When an adsorbed tungsten cluster of 3 atoms on clean RuAl(110) (most stable 3D or vertical isomer) is calculated with DFT (PBEsol), the shortest W-W bond length in the cluster is 2.31 Å, the shortest interatomic distance to Ru in the surface is 2.40 Å, the sum of the Bader charges of the cluster atoms is -0.04 e, the μ_spin(cluster), Hirshfeld is 0.0 Bohr magnetons and the adhesion energy of the cluster to the support, without cluster relaxation energy (positive = attractive) is 9.75 eV.